With PBEsol, we obtain for a (11-20)-oriented Sc2SeS surface [R3m] (7.3 Å film) a work function of 3.32 eV.

With r2SCAN, we obtain for the In(Pb) defect (site 1 of 2) in LiScPb2O6 [R3] (12.5% In) a lattice constant a of 5.447 Å, a lattice constant c of 14.61 Å, a mean distance from the doped site to its 6 nearest neighbours of 2.184 Å and a change in volume per atom of -0.307 %.